Calculated properties

Pb diffusion along the coincidence interface of Rh(111) with Al-terminated α-Al2O3(0001), matched at 3:1 surface cells, rotated by 30°, Al2O3 strained by -2.2% and -2.2%
functional: GGA-PBEsol
remark: the same calculation in r2SCAN missed its lab check; an idealized interface; the cell's two interfaces act on each other across the thin layer
relative energy of substitutional Pb, referenced to the most stable Pb state there: 0.00 eV
relative stability of the Pb_Rh–V_Rh pair (energy above the most stable Pb state there): 0.39 eV